Simulation summary

At the HISS level, SnF₂ (No. 129) shows a calculated E_g^dir of 4.455 eV.
According to DFT (r2SCAN), In2Al3As4Bi (I-4m2) has a calculated E_g^dir of 0.651 eV.
According to hybrid DFT (HSE06), Mg₂Hg₃Zn₂S₇ (No. 160) has a calculated E_g^dir of 1.496 eV.
According to HSE06+D3(BJ), Mo₂SSe₃ (No. 156) has a calculated E_g^dir of 1.539 eV.
At the evGW0@PBEsol level, Pb₂SnO₄ (No. 139) (at 12 GPa) shows a calculated E_g^dir of 2.729 eV.
At the DFT-PBEsol level, LaF₃ (No. 194) (-1% uniaxial strain along [0001]) shows a calculated E_g^dir of 6.298 eV. Experiment gives unstrained LaF3 (P-3c1) a band gap of 9.7 eV.
At the HSE06+D3 level, C₂F₆Se (No. 11) (at 3 GPa) shows a calculated E_g^dir of 4.422 eV.
At the SCAN level, CaN₆ (No. 70) (-2.4% biaxial strain in the (100) plane) shows a calculated E_g^dir of 3.763 eV.
At the SG4 level, Ba5Bi2OSe (P4/mmm) shows a calculated E_g^dir of 0.394 eV.
According to GW (G₀W₀@HSE06), Ti₃PtS₈ (No. 166) (+1.5% biaxial strain in the (0001) plane) has a calculated E_g^dir of 1.170 eV.
At the r2SCAN0 level, C2H3AgClN (P21/m) (at 0.5 GPa) shows a calculated E_g^dir of 5.301 eV.
At the DD-r2SCANH level, YMoN₃ (No. 40) shows a calculated E_g^dir of 2.366 eV and an optical transition energy (median) of 6.160 eV.